Within r²SCAN, A15 Mo3Ga (Pm-3n) is found to have an electrical resistivity of a square nanowire 8 nm wide at 300 K (r2SCAN, with any SOC correction) of 47.3 μΩ-cm, a r2SCAN Drude scattering time τ of electrons at 300 K, including any SOC correction of 10.2 fs, an electrical resistivity due to phonon scattering at 77 K in the Ziman approximation, using r2SCAN with any correction for spin-orbit interaction of 2.86 μΩ-cm, an ωp (r2SCAN + SOC correction, if any) of 4.34 eV, a temperature coefficient of the phonon-limited resistivity at 300 K (r2SCAN, with any spin-orbit correction) of 0.380 % per K and a ratio of worst-direction to best-direction resistivity in r2SCAN, after any SOC correction of 1.00.
Ag1 Ca2 Si3 (Fmmm) was studied in r²SCAN, where its electrical resistivity of a square nanowire 8 nm wide at 300 K (r2SCAN, with any SOC correction) equals 85.7 μΩ-cm, its r2SCAN Drude scattering time τ of electrons at 300 K, including any SOC correction equals 28.2 fs, its electrical resistivity due to phonon scattering at 77 K in the Ziman approximation, using r2SCAN with any correction for spin-orbit interaction equals 6.33 μΩ-cm, its ωp (r2SCAN + SOC correction, if any) equals 1.93 eV, its temperature coefficient of the phonon-limited resistivity at 300 K (r2SCAN, with any spin-orbit correction) equals 0.383 % per K and its resistivity anisotropy ρ_max/ρ_min equals 2.38.
Within r²SCAN, N4 Ti3 Zr1 (Cmmm) is found to have an electrical resistivity of a square nanowire 8 nm wide at 300 K (r2SCAN, with any SOC correction) of 25.8 μΩ-cm, a r2SCAN Drude scattering time τ of electrons at 300 K, including any SOC correction of 4.4 fs, an electrical resistivity due to phonon scattering at 77 K in the Ziman approximation, using r2SCAN with any correction for spin-orbit interaction of 1.96 μΩ-cm, an ωp (r2SCAN + SOC correction, if any) of 7.23 eV, a temperature coefficient of the phonon-limited resistivity at 300 K (r2SCAN, with any spin-orbit correction) of 0.420 % per K and a resistivity anisotropy ρ_max/ρ_min of 1.07.
Within r²SCAN, As2 Cd1 Ge2 (R-3m) is found to have an electrical resistivity of a square nanowire 8 nm wide at 300 K (r2SCAN, with any SOC correction) of 35.3 μΩ-cm, a r2SCAN Drude scattering time τ of electrons at 300 K, including any SOC correction of 7.6 fs, an electrical resistivity due to phonon scattering at 77 K in the Ziman approximation, using r2SCAN with any correction for spin-orbit interaction of 4.22 μΩ-cm, an ωp (r2SCAN + SOC correction, if any) of 5.34 eV, a temperature coefficient of the phonon-limited resistivity at 300 K (r2SCAN, with any spin-orbit correction) of 0.351 % per K and a ratio of worst-direction to best-direction resistivity in r2SCAN, after any SOC correction of 1.54.